| Formula | Space group | System | Theory | Remark | Result | experiment |
|---|---|---|---|---|---|---|
| AuCu3-type NpPd$_{3}$ | - | - | DFT (r2SCAN) | - | ΔE$_{f}$ -0.72 eV/atom | - |
| tetragonal Cs$_{3}$Te$_{22}$ | #87 | - | r²SCAN+rVV10 | - | ΔE$_{f}$ -0.28 eV/atom | - |
| rhombohedral La$_{2}$PbTe | #166 | - | r²SCAN+rVV10 | - | bulk elastic modulus 51 GPa | - |
| Mn2Rh3Al | Cmmm | - | DFT (r2SCAN) | - | average volume per atom 13.7 Å^3/atom | - |
| double perovskite Ba$_{2}$InTaO$_{6}$ | - | - | the study of doping limits (r²SCAN, against HSE06's band edges) | - | E$_{F}$ − E$_{V}$ at the p-type doping limit 1.15 eV; n-type Fermi-level limit below E$_{C}$ 1.80 eV | - |
| monoclinic AgCuZrTe$_{3}$ | #12 | - | r²SCAN+rVV10 | - | rigidity modulus 22 GPa; Young's modulus E 56 GPa | - |
| hexagonal NiRh$_{3}$ | #194 | (10$\bar{1}$0) surface plane | DFT (r2SCAN) | - | surface energy 2.19 J/m² | - |
| C54 TiSi$_{2}$ | #70 | (111) surface plane | DFT (PBEsol) | - | work function 4.54 eV | TiSi2 (Fddd): work function = 4 eV |
| orthorhombic Y$_{2}$Cd$_{3}$In$_{3}$ | #47 | - | DFT (r2SCAN) | - | bulk elastic modulus 63 GPa | - |
| Ca3Ga2Si3O12 | Ia-3d | - | DFT (r2SCAN) | - | bulk elastic modulus 164 GPa | - |
| CeNiPtGe2 | P21/m | - | DFT (r2SCAN) | 44% if the elements aren't told apart | largest {hkl} Wulff area fraction 23 % | - |
| orthorhombic SrIrGa$_{3}$ | #63 | (110) surface plane | PET-MAD, on structures that it relaxed and DFT didn't | on (110), next to Ga, Ir and Sr | activation energy for dissociative chemisorption of H$_{2}$(g) (ML potential energies and geometries) 0.83 eV; transition-state energy for H$_{2}$ dissociation (MLIP energies and geometries) 0.83 eV | - |
| tetragonal AgAu$_{8}$ | #139 | (110) surface plane | DFT (r2SCAN) | - | surface energy 1.02 J/m² | - |
| monoclinic Fe$_{6}$BP | #5 | - | DFT (r2SCAN) | - | total magnetic moment per atom 1.81 μB/atom | - |
| cubic CuAlCr$_{4}$S$_{8}$ | #216 | - | DFT (r2SCAN) | - | bulk elastic modulus 98 GPa | - |
| Ca2FeRuB2 | P-4m2 | neutral Fe vacancy, Fe-rich | r²SCAN+rVV10 | - | E$_{f}$ 2.04 eV | - |
| Pb2MoO5 | C2/m | neutral O vacancy | r²SCAN+rVV10 | - | vacancy-induced Δμ$_{tot}$ 0.00 Bohr magnetons | - |
| orthorhombic ZrSn$_{2}$Se$_{4}$ | #55 | - | r²SCAN+rVV10 | - | bulk elastic modulus 21 GPa | - |
| orthorhombic ZrMoAl | #63 | - | DFT (r2SCAN) | - | ΔE$_{f}$ -0.37 eV/atom | - |
| cubic Mg$_{16}$S$_{15}$Cl | #217 | (100) surface plane | DFT (r2SCAN) | - | work function 3.94 eV | - |
| CoNi2 | Immm | (110) surface | RPBE | - | E$_{ads}$(N) from RPBE 0.08 eV | - |
| trigonal Rb$_{3}$ScV$_{2}$O$_{8}$ | #164 | (0001) surface plane | r²SCAN+rVV10 | - | depth of the conduction band minimum below the vacuum level in semilocal DFT 2.40 eV; IE (semilocal DFT) 5.93 eV | - |
| tetragonal Al$_{2}$BiP | #122 | - | r²SCAN+rVV10 | - | surface energy of the most stable (001) termination 0.977 J/m² | - |
| Ca23NiGe4O32 | Cmmm | - | hybrid DFT (HSE06) | - | average volume per atom 13.7 Å^3/atom | - |
| tetragonal BaCaBi | #139 | - | r²SCAN+rVV10 | - | crystal density 5.76 g/cm3; energy of cohesion 3.19 eV/atom; density of states at the Fermi energy 0.302 per eV per atom | - |
| tetragonal ThSiS | #139 | (001) surface plane | DFT (r2SCAN) | - | work function 4.17 eV | - |
| Hf3ZrN | P2/m | (10-1) surface | r²SCAN+rVV10 | - | surface energy 2.15 J/m² | - |
| Zn3MnS4 | P3m1 | - | r²SCAN+rVV10 | - | flatness of the equilibrium crystal habit 1; area-weighted mean surface energy from the Wulff construction 0.77 J/m² | - |
| tetragonal Ba$_{2}$NbVO$_{6}$ | #139 | - | DFT (r2SCAN) | - | largest site-resolved magnetic moment 1.42 Bohr magnetons; spontaneous magnetization 0.00 T; Fermi-level spin polarization magnitude 0.00 %; energy by which FM order is favored over the best competing order -26 meV per magnetic atom | - |
| cubic Fe$_{5}$Al$_{8}$ | #217 | - | DFT (r2SCAN) | - | crystal density 4.82 g/cm3; decomposition energy (negative if stable) 44 meV atom⁻¹; energy of cohesion 4.22 eV/atom; density of states at the Fermi energy 0.39 per eV per atom | - |
| CoNi6Al | P4/mmm | neutral Ni vacancy, Ni-rich | DFT (r2SCAN) | - | E$_{f}$ 1.60 eV | - |
| monoclinic Ga$_{2}$Si$_{2}$O$_{7}$ | #14 | (100) surface plane | G0W0@r²SCAN, with the vacuum from r²SCAN | - | G0W0 electron affinity of the most stable surface 3.77 eV; IP (G0W0, most stable surface) 10.83 eV | - |